Calculated properties

Q: What does r²SCAN give for CaPtGeO6 (P-31c) (at 600 K)?
A: The phonon frequency at 50% of cumulative κ_lat (grain size 100 nm) is 89 cm^-1 and the phonon frequency at 90% of cumulative κ_lat (grain size 100 nm) is 154 cm^-1.

Task: estimate the r²SCAN result for BaN8OSi6 (Imm2) (temp. 600 K).
Answer: phonon frequency at 50% of cumulative κ_lat (grain size 100 nm) 241 cm^-1 and phonon frequency at 90% of cumulative κ_lat (grain size 100 nm) 559 cm^-1

Task: estimate the r²SCAN result for La2O4SiTe (Pbcm) (temp. 300 K).
Answer: phonon frequency at 50% of cumulative κ_lat (grain size 100 nm) 65 cm^-1 and phonon frequency at 90% of cumulative κ_lat (grain size 100 nm) 244 cm^-1

Task: estimate the r²SCAN result for Dy2O6S (C2/c) (temp. 600 K).
Answer: phonon frequency at 50% of cumulative κ_lat (grain size 100 nm) 88 cm^-1 and phonon frequency at 90% of cumulative κ_lat (grain size 100 nm) 501 cm^-1